First-principles data

Calculations on an unsupported 6-cation-layer (100) slab cleaved from ferroelectric o-HfO2 (Pca21) (lanthanum substituted for hafnium in the outermost cation layer, 2 La and 1 oxygen vacancy per 51 Å² (1×2) cell, bare surfaces, polar axis along c) with r2SCAN+rVV10 (remark: this method missed its lab check; the doped film is only metastable; the doped film is only metastable with the dopants in the middle) yield a segregation energy from the film's middle (negative if favorable) of -1.545 eV per La.
Calculations on a free-standing (-111) slab of monoclinic (P21/c) Hf0.5Zr0.5O2 with 6 cation layers (Hf and Zr in alternate planes, bare, doped with 2 La for Hf and 1 O vacancy per 44 Å² cell, dopants in the second cation layer) with r2SCAN+rVV10 (remark: this method missed its lab check; includes a move of the O vacancy to the surface) yield a segregation energy from the film's middle (negative if favorable) of -0.357 eV per La.